When interstitial H in a stack of monoclinic HfO2(010) between TiN(001) electrodes with 3.7 more O per nm² (10.9 Å from the electrode's outer plane at interface 1, in the monoclinic HfO2, 9.4×10¹³ per cm²) is calculated with DFT-HSE06 (remark: one site in one model), the defect charge state in electronic equilibrium with the electrode is 1 e, the number of electrons transferred from the defect to the electrode (Bader) is 0.59, the nearest-neighbour distance of the H atom (H–O) is 0.970 Å and the Bader charge of the H atom is 0.60 e.
We ran DFT-r2SCAN on an oxygen vacancy in an O-excess (5.6 nm⁻²) stack of monoclinic HfO2(010) between W(110) electrodes (interface 2, m-HfO2 side, 4.6 Å from the electrode's surface plane, site bonded to 3 Hf, 9.4×10¹³ /cm²) (remark: one site in one model) and found that its defect charge state in electronic equilibrium with the electrode is 1 e, its number of electrons transferred from the defect to the electrode (Bader) is 0.41 and its shortest distance between Hf atoms across the vacancy is 3.46 Å.
When V_O in a TiN(001)/a-ZrO2/TiN(001) stack (interface #1, 7.9 Å from the electrode's outermost atomic layer, in amorphous ZrO2, CN = 4 (Zr), 8.6×10¹³/cm²) is calculated with DFT-HSE06 (remark: one site in one model; only metastable here), the defect charge state in electronic equilibrium with the electrode is 2 e, the number of electrons transferred from the defect to the electrode (Bader) is 0.80 and the shortest distance between Zr atoms across the vacancy is 3.44 Å.
We ran LAK on F_O in orthorhombic Hf0.5Zr0.5O2 between TiN(111) electrodes with 5.6 extra O per nm² (in o-Hf0.5Zr0.5O2, 7.1 Å from the electrode surface plane at interface 1, 2 Hf + 1 Zr site coordination, areal density 6.3×10¹³ cm⁻²) (remark: one site in one model; the oxide holds a little charge at the Fermi level) and found that its defect charge state in electronic equilibrium with the electrode is 0.00 e.
We ran DFT-HSE06 on the N-on-O substitution in a metal-insulator-metal stack (monoclinic HfO2(010), Mo(110) electrodes, 5.6 added O/nm²) (interface 1, m-HfO2 side, 7.3 Å from the electrode's surface plane, site bonded to 3 Hf, 9.4×10¹³ /cm²) (remark: one site in one model) and found that its defect charge state in electronic equilibrium with the electrode is -1 e, its number of electrons transferred from the defect to the electrode (Bader) is -0.40, its nearest-neighbour distance of the N atom (N–Hf) is 1.99 Å and its Bader charge of the N atom is -1.70 e.